Simulation summary

vdW-DF-C09 gives Ta2TiMo9 in Immm (remark: doubtful: it includes the strain energy of another functional's geometry) an alloy formation enthalpy from the Immm parent compounds TiMo3 and TaMo3 of -3.721 meV/atom.